* a-InGaZnO4 (cooling rate 3 K/ps), Zn atom (bonded to 4 O; 2.04 Å from the defect) at an O vacancy (charge 0; the missing O was bonded to 2 In and 1 Zn; nearest metals In at 1.8 Å, In at 1.9 Å, Zn at 2.0 Å, Ga at 3.0 Å and Zn at 3.4 Å): r2SCAN meta-GGA (remark: such values missed their lab check; a learned potential made the glass) quadrupole coupling C_Q of ⁶⁷Zn 27.9 MHz, field-gradient asymmetry η 0.87